Simulation summary

Calculations on the reaction CH2* → CH* + H* on Cu(111) with r²SCAN+rVV10//rev-vdW-DF2 (remark: not checked against measurements) yield a ΔrE for separately adsorbed species of 0.36 eV.
With LAK ΔSCF on r²SCAN geometries, we obtain for the O atom (of those within 4 Å) whose 1s level changes most at an O vacancy (charge +2) in amorphous In-Ga-Zn-O (In:Ga:Zn = 2:3:1) (remark: not checked against measurements; a learned potential made the glass; some sites include a lasting rearrangement of the glass) a 1-standard-deviation spread of the O 1s XPS chemical shift over 7 sites of 0.39 eV.
With r²SCAN, we obtain for ML GeSe (structure type: SnS) (at +2% strain along the zigzag axis with the other axis held, in a form with the polar displacement turned along the zigzag axis, on the polar form's lattice) (remark: not checked against measurements) an E_tot w.r.t. the polar form of 674.58 meV per 4-atom cell.
Calculations on InAs (F-43m) with Se on 3.7% of the As sites (6.6×10²⁰ cm⁻³) (periodic array of neutral dopants, at the undoped r2SCAN+rVV10 lattice) with r²SCAN (remark: not checked against measurements; rough, as the carriers share unlike valleys) yield a mean lattice strain Δa/a on cell relaxation of 0.263 %, a fractional lattice constant change divided by dopant number density of 3.99 Å3 and a theoretical lattice-strain contribution to the doping-induced band gap change of -0.043 eV.
Calculations on the reaction MoCp(CO)* → Mo(Cp)* + CO* on Mo(111) with rev-vdW-DF2 yield a Mo-C bond length in the transition state (breaking bond) of 2.28 Å, an abs(ν_imag) at the TS, rigid slab of 137 1/cm, a net Bader charge on the adsorbate in the activated complex of -0.65 e and a ZPE correction to Ea,fwd of 0.02 eV.
With r²SCAN, we obtain for a germanium monovacancy (V(Ge)) in quartz-type GeO2 (charge -2, atom: O with 1 O at 1.48 Å and 1 Ge at 1.82 Å, part of the defect) a QTAIM atomic charge of O in the ground state of -0.58 e and a Δq_Bader(O) relative to the pristine bulk of 0.68 e.
With DD-RSH-CAM, we obtain for aluminum at an interstitial site (Al(i)) in tungstenite (WS2) (P6_3/mmc) (remark: a lower state may be missing; a further charge may be stable; this method missed its lab check) a highest stable charge state of 2 e and a lowest value of q among the stable charge states of 0.00 e.
Calculations on the vapor-phase elimination of atomic F from RhF(CO)2 to give Rh(CO)2 with CCSD(T)//ωB97X-D3(BJ) (remark: not checked against measurements) yield a BDE(0 K) of 4.49 eV.